r2SCAN+rVV10 gives the reaction W-O + HF → W-F + H-O of one molecule with one W-O bond in amorphous phase of WO₃ (in the product state after cleavage of one typical W–O bond (length 1.94 Å, W–O–W angle 121°, W center bound to 6 O, departing O to 2 W)) (remark: a learned potential made the glass; its cells are open ones, with large voids; the attacked bond doesn't fully break) a W···O separation of the attacked centre and the leaving atom of 2.18 Å, a W–F_mol distance at the attacked W of 1.90 Å, a distance of the transferred hydrogen atom from the molecule's fluorine atom of 2.13 Å and a distance of the transferred hydrogen atom from the leaving oxygen atom of 0.98 Å.
ωB97X-D3(BJ) predicts that the reactant complex of the gas-phase ligand exchange WH3F3 + BH3 → WH4F2 + BH2F (singlet) has a B-F internuclear distance for the bond formed in going from reactants to products of 2.88 Å and a Mayer bond order of the new B–F bond made by the reaction of 0.00.
PBEsol on r2SCAN+rVV10 geometries predicts that a shorted FeCAP made of (001)-oriented Pca21 HfO₂ and W(110) electrodes (10-cation-layer film, bcc-W strained to the film lattice, abrupt monodomain model, polarization referenced to the cubic fluorite phase) (remark: the same calculation in r2SCAN+rVV10 missed its lab check; includes any change in the interface's bonding) has an electron barrier change ΔΦ_n upon polarization switching (away from the electrode minus toward it) of -0.44 eV.
PBEsol ΔSCF on r2SCAN geometries gives a boron–sulfur defect pair (B_{C}–S_{C}) in diamond (C) (charge -1, atom: C with 3 C at 1.53 to 1.54 Å and 1 B at 1.55 Å, 1.5 Å from the defect) (remark: such values missed their lab check; one k-point can split like atoms by about 0.3 eV) a C 1s core-level shift (CLS) referenced to the ideal bulk crystal of -1.92 eV.
r2SCAN+rVV10 predicts that a (001)-oriented ferroelectric PbTiO₃ film (P4mm) sandwiched between short-circuited cobalt-terminated CoAl(001) electrodes (16-cation-plane film, TiO₂-terminated at the bottom and PbO-terminated at the top, CoAl (CsCl type) strained to the film in-plane lattice, sharp interfaces, single domain) (remark: not checked against measurements) has a lower principal value of the electrode's lattice-mismatch strain when fitted to the film (positive if stretched) of -2.6 % and an algebraically larger principal strain of the electrode made commensurate with the film (compression negative) of -2.6 %.
rev-vdW-DF2//r2SCAN+rVV10 predicts that the reaction O-SiH3* + H2O → O-SiH2(OH)* + H2 (co-reactant's ligand exchange; following O-H* + SiH3(NiPr2) → O-SiH3* + HNiPr2; the grafted Si is bonded to one O of the surface) on hydroxylated α-Al2O3(0001), with 15.3 bridging OH per nm² (1.37 nm² cell) (remark: r2SCAN+rVV10 missed its lab check on barriers) has a barrier height ΔE‡ referenced to the adsorbed reactant state of 1.62 eV, an E_TS relative to the separated reactants of 0.98 eV and an activation barrier for the reverse reaction, starting from the adsorbed products of 2.21 eV.
HSE06 hybrid DFT predicts that a carbon–oxygen defect pair (C_{B}–O_{N}) in BN (F4̄3m) (charge +1, spin 1/2, about C3v symmetry, nucleus: N with 1 C at 1.44 Å and 3 B at 1.58 to 1.60 Å, 1.44 Å from the atom with the most spin, mean of 3 alike) has a local p-channel spin population (PAW-sphere projection) of -0.001 electrons.
HISS predicts that Ca on Ga's site next to a vacancy of O in β-Ga2O3 (C2/m) (on the O site with 3 Ga neighbours at a mean 1.91 Å and the Ga site with 6 O neighbours at a mean 2.00 Å, net spin 1 μB at charge +2 and 0 μB at charge +1, in a metastable form at charge +2) (remark: this method missed its lab check) has an E(+/2+) - E_VBM of 0.85 eV and an E_CBM - E(+/2+) of 4.54 eV.
r2SCAN + T-matrix and Boltzmann transport gives a substitutional chromium impurity at the zinc site (Cr_{Zn}) in ZnO (charge state +1, 3 unpaired electrons, free-carrier scattering neglected, directionally averaged) (remark: this method missed its lab check on dopants that give free carriers; the defect's scattering is probably a little low; leaves out scattering by the defect's spin or reorientation) a lattice thermal conductivity at room temperature for a defect concentration of 1 × 10¹⁷ cm⁻³ of 48.1 W m-1 K-1, a 300 K lattice thermal conductivity at a defect density of 1E18 cm-3 of 47.8 W m-1 K-1, a k_L (300 K, defect conc. 1e19 cm⁻³) of 45.6 W m-1 K-1, a lattice heat conductivity for 1 × 10²⁰ defects per cubic centimetre at room temperature of 34.1 W m-1 K-1 and a phonon thermal conductivity at room temperature and a defect density of 1 × 10²¹ cm⁻³ of 14.5 W m-1 K-1.
optB86b-vdW on r2SCAN geometries gives iridium diffusion via vacancies in HfN (Fm3̄m) (substitutional on the Hf site, paired with V_Hf) (remark: the same calculation in r2SCAN missed its lab check) an E_a for diffusion at constant c_v of 2.73 eV.
HSE06 hybrid DFT gives an O vacancy with added 2 H near the interface of orthorhombic Hf0.5Zr0.5O2(100) on amorphous Al2O3 (0.0 Å into the amorphous Al2O3 from interface 1) (remark: one site in one model; the glass itself may hold the carrier; this method missed its lab check) an ε(0/-2) − E_VBM (orthorhombic Hf₀.₅Zr₀.₅O₂) of 5.24 eV.
binary-encounter-Bethe (BEB) theory on Hartree-Fock orbitals with an ωB97M-V threshold predicts that gaseous AsCl2(NHMe) (name: dichloro(methylamino)arsine) (remark: this method missed its lab check) has a maximum total electron ionization cross section σ_max of 14.6 Å².
ωB97X-D3(BJ) gives the gas-phase oxidative addition of CH₃OH to RuCl₂(CO)₂ to form RuH(CH₃O)Cl₂(CO)₂ an O···H distance for the cleaved bond in the product of 2.42 Å, a MBO(O···H) for the cleaved bond in the product of 0.05, a product Ru-O bond length (bond formed by the reaction) of 1.86 Å, a Mayer bond order (MBO) of the newly formed Ru–O bond in the product of 0.92, a product Ru-H bond length (bond formed by the reaction) of 1.56 Å and a Mayer bond order (MBO) of the newly formed Ru–H bond in the product of 0.84.
HSE06-D3(BJ)//r2SCAN+rVV10 with a ωB97M-V cluster correction gives the etch step (*Ge)2(*GeH)Ge(OH) + H2O(g) + H2O(g) → (*Ge)2Ge(OH)2 + *GeH2 + H2O(g) (H2O breaking the Ge-Ge dimer bond, with a second H2O as the proton's relay) on OH/H-terminated Ge(100)-(2×1) (one of each per dimer, all OH on one side of the row) (at the Ge initially bonded to O at 1.80 Å and to Ge at 2.44, 2.45 and 2.51 Å, breaking its 2.51 Å bond, 1.28 nm² cell) (remark: not checked against measurements) an energy change on co-adsorbing the two unreacted molecules (negative means bound) of -1.31 eV, an E_rxn (non-interacting products minus non-interacting reactants) of -0.18 eV, a final-state energy relative to the separated reactants (products still adsorbed) of -0.72 eV and a desorption energy of the gas-phase product of 0.54 eV.
TASK gives interstitial Na near the interface of amorphous SiO2 on amorphous InGaZnO4 (1.7 Å into the amorphous SiO2 from interface 2, bonded to 5 O at charge +1) (remark: one site in one model; shallow levels aren't counted) an only stable charge state within the gap of amorphous InGaZnO₄ of 1 e.
DD-r2SCAN predicts that a substitutional rhodium impurity at the tin site (Rh_{Sn}) in rutile SnO₂ (P4₂/mnm) (M_tot = 1 μ_B at q = 0, M_tot = 0 μ_B at q = -1) has an E(−/0) - E_VBM of 2.65 eV and an E_CBM - E(−/0) of 1.34 eV.
r2SCAN meta-GGA predicts that Na at the Σ9 (114)[1-10] symmetric tilt grain boundary in bcc Mo (one solute atom per 0.84 nm²) (remark: this method missed its lab check) has an E_seg at the most favorable segregation site, relative to a substitutional site in bulk Mo (negative if bound) of -1.75 eV.
transition-state theory on rev-vdW-DF2//r2SCAN+rVV10 predicts that the reaction N-H* + V(NMe2)4 → N-V(NMe2)3* + HNMe2 (first ligand exchange) on β-Si₃N₄(0001) substrate with reactive-site densities of 6.0 NH₂/nm² and 6.0 NH/nm² (surface supercell of 1.50 nm²) (remark: r2SCAN+rVV10 missed its lab check on barriers) has a log10 of the rate constant in s⁻¹ from the adsorbed state at 100 °C of -5.6, a log10 of the rate constant in s⁻¹ from the adsorbed state at 200 °C of -1.8, a log10 of the rate constant in s⁻¹ from the adsorbed state at 300 °C of 0.7 and a log10 of the rate constant in s⁻¹ from the adsorbed state at 400 °C of 2.4.
HSE06 on r2SCAN geometries predicts that an O atom (neighbours Ga at 1.87 Å (which has 4 O), In at 2.13 Å (5 O), In at 2.20 Å (4 O); 3.24 Å from the defect) at an O vacancy holding one H (charge 0; as H on metal; the missing O was bonded to 2 In and 1 Zn; nearest metals In at 1.9 Å, Zn at 2.0 Å, In at 2.5 Å, Ga at 3.3 Å and In at 3.5 Å) in amorphous phase of In-Ga-Zn-O with 3:1:1 cation stoichiometry (remark: not checked against measurements; a learned potential made the glass; it may ionize in a larger cell; this form is never the stable one in HSE06) has a ¹⁷O isotropic hfcc of -41.6 MHz, a ¹⁷O hyperfine coupling A_xx (smallest-magnitude principal value) of -32.2 MHz, a ¹⁷O hyperfine coupling A_yy (intermediate-magnitude principal value) of -32.2 MHz and a principal ¹⁷O HFCC (largest in magnitude) of -60.3 MHz.
LDA on r2SCAN+rVV10 geometries gives a shorted FeCAP made of (111)-oriented Pca21 Hf₀.₅Zr₀.₅O₂ and Ru(0001) electrodes (thickness 6 cation planes, ordered alloy, hcp Ru electrodes strained onto the film, abrupt single-domain, P with respect to cubic fluorite, top interface with its first electrode layer replaced by W, P directed away from the top) (remark: the same calculation in HSE06 missed its lab check) a Schottky barrier for electrons Φ_Bn (P away from the contact) of 1.27 eV, an n-type Schottky barrier with polarisation pointing towards the interface of 1.71 eV, a hole Schottky barrier height with polarization pointing away from the interface of 2.68 eV and a hole Schottky barrier height with polarization pointing toward the interface of 2.24 eV.
optB86b-vdW on r2SCAN geometries predicts that Taᵢ migration in MoP (P6̄m2) (remark: not checked against measurements) has an activation energy for migration within the (001) plane of 1.32 eV, an upper bound on the migration barrier for three-dimensional diffusion of 1.69 eV, a transition-state solution energy of Ta, highest saddle, vs. elemental bulk Ta of 8.14 eV, an energy cost of the true interstitial over the most stable form, where it replaces a host atom on its site of 0.54 eV and a migration barrier for purely interstitial diffusion, without occupying a host lattice site of 0.78 eV.
PBE0-D3(BJ)/SMD//B3LYP-D4 predicts that the splitting of the silicon model compound Si(OH)₃-Si(SiH₃)₃ at the Si-Si bond by HF in water (3 additional explicit water molecules, 1 M etchant, associative mechanism) (remark: this method missed its lab check) has a ΔG_RC relative to isolated reactants (T = 25 °C) of 12.6 kJ mol⁻¹, a Gibbs free energy of the first transition state (Si-F bond formation) relative to the separated reactants at 25 °C of 55.1 kJ mol⁻¹, a free-energy difference at 25 °C (first intermediate, an adduct, minus separated reactants) of 49.2 kJ mol⁻¹, a Gibbs free energy of TS2 (Si–Si bond cleavage) relative to the separated reactants at 25 °C of 51.2 kJ mol⁻¹, a relative free energy of the bond-cleaved second intermediate bearing a new group on its center (25 °C, sum of isolated reactants set to zero) of 28.9 kJ mol⁻¹ and a ΔG of the product complex vs. separated reactants (25 °C) of -79.5 kJ mol⁻¹.
r2SCAN+rVV10 on rev-vdW-DF2 geometries gives an ordered monolayer of the thiol C6H5F9S (R-SH → RS* + ½ H2, R = 1H,1H,2H,2H-perfluorohexyl) on bare Co(0001) substrate (coverage 3.17 molecules nm⁻², 1 per surface cell) (remark: not checked against measurements; uncertain by about 0.2 μB) a spin moment change Δm_s of the FM slab on coating of 0.2 μB per molecule.
r2SCAN on HSE06 geometries predicts that a substitutional vanadium impurity at the lanthanum site in hexagonal La₂O₃ (P3̄m1) (charge 0, spin 1, about C3v symmetry, nucleus: V with 4 O at 1.91 to 1.97 Å, part of the defect and with the most spin) has a net unpaired spin inside the atomic Voronoi polyhedron of 1.832 electrons.